Simulation summary

Within PET-OMat-S (machine-learned potential), hexagonal Zn2SbI (space group #187) (pressure: 0.5 GPa) (remark: without LO-TO splitting) is found to have a maximum zone-center phonon frequency (no LO-TO splitting) of 139 1/cm. Within PET-MAD-S 1.6 (machine-learned potential), Ti2TaHfSi4 (space group Pmmm) (remark: without LO-TO splitting) is found to have a maximum zone-center phonon frequency (no LO-TO splitting) of 382 1/cm.